Calculated properties

Formula, System, Functional, Remark, Result
amorphous Ga-Zn oxide (Ga:Zn = 5:1), "O atom (bonded to 3 Ga; 3.47 Å from the defect) at an O vacancy holding two H (charge 0; as two H on metals; the missing O was bonded to 2 Ga and 1 Zn; nearest metals Ga at 1.7 Å, Ga at 1.9 Å, Zn at 2.0 Å, Ga at 3.0 Å and Ga at 3.2 Å)", DFT (r2SCAN), such values missed their lab check; a learned potential made the glass, oxygen-17 quadrupolar coupling C_Q 4.88 MHz; asymmetry parameter η of the electric field gradient tensor 0.60
F adsorbed on Si/Ti-terminated Ti5Si3(0001), "F areal density 2.1 nm⁻², minimum-energy site", BEEF-vdW on rescaled rev-vdW-DF2 geometries, the same calculation in rev-vdW-DF2 missed its lab check on pure metals; not fully relaxed, "E_ads(F) with μ_F = E(HF, g) − ½ E(H2, g), negative if exothermic -2.55 eV"
MgZnO2 (Pmc21) with Nb on 6.25% of the Zn sites (1.3×10²¹ cm⁻³), "ordered alloy, periodic array of neutral dopants, at the undoped r2SCAN lattice, no spin-orbit coupling", TASK on r²SCAN geometries, not checked against measurements, impurity scattering potential for electrons (rms matrix element times cell volume) at q = 0.74 Å⁻¹ and 1.26 eV from the conduction band edge 66 eV Å³
clean Pt(111), "ordered monolayer of the alcohol C12H26O (R-OH → RO* + ½ H2, R = dodecyl), 1-molecule cell, 5 molecules/nm²", r²SCAN+rVV10 on rev-vdW-DF2 geometries, this kind of calculation missed its lab check; such changes were mostly too negative, ΔWF upon coating -1.25 eV
amorphous Ta2O5 with 4.7 OH per nm², "reaction O-H* + O-Hf(C5H5)(NMe2)2* → (O)2Hf(C5H5)(NMe2)* + HNMe2 (later ligand exchange; following O-H* + HfCp(NMe2)3 → O-Hf(C5H5)(NMe2)2* + HNMe2; the grafted Hf is bonded to one O of the surface), 1.27 nm² cell", rev-vdW-DF2//r²SCAN+rVV10, r2SCAN+rVV10 missed its lab check on barriers; a lower path may exist; one patch of a glass that a learned potential made; the starting surface has a lower form, "energy barrier 0.05 eV; transition-state energy relative to the adsorbed products 0.78 eV; overall kinetic barrier (largest E_later − E_earlier over all pairs of states, counting desorption) 0.98 eV"
HfF4(100), "reaction Hf* + 4 F* + 3 NH3(g) → Hf vacancy + HfF(NH2)3(g) + 3 HF(g) at a top Hf atom (originally bonded to 6 F), 1.52 nm² cell", RPBE//r²SCAN+rVV10, r2SCAN+rVV10 missed its lab check on which materials etch, "overall reaction energy, normalised to the number of atoms removed 4.47 eV"
GaN(10-10) slab with a single H adsorbed on every top-layer N and a single NH2 on every top-layer Ga, "band of the Ga-N stretch of NH bonded to Ga and Si (mixed with the Si-N stretch of NH bonded to Ga and Si; one mode per cell) at the reacting site after the step N-H* + SiMe3(NMe2) → N-SiMe3* + HNMe2, cell area 1.0 nm²", DFT (PBEsol), another conformer than in r2SCAN+rVV10; the product may have lower forms, average length of the stretching bonds 1.892 Å
bilayer of BiTeI (Te-Bi-I from the bottom) in AbC CaB stacking, "stacking notation starts at the bottom, capitals mark anions", HSE06-D3(BJ) on r²SCAN+rVV10 geometries, not checked against measurements, potential step ΔV (upper minus lower vacuum) -858.1 mV